Computed values

According to TM, GePbSe2Sn2Te2 (space group Pm) (remark: doubtful: it includes the strain energy of another functional's geometry) has a mixing energy relative to SnGeSeTe and SnPbSeTe in the P21/m structure of 3.736 meV per atom.